Simulation summary

## SrAlSi (strontium aluminum silicide) (#109)
LDA results
D(E) averaged from about 0.2 eV below to about 0.2 eV above EF: 0.432 states/eV per atom

## Cs₃Ag₂Br (cesium silver bromide) (#123), lattice fixed to that of Cs₃Ag₂I
r²SCAN results
remark: without LO-TO splitting
top zone-centre optical mode: 72 cm⁻¹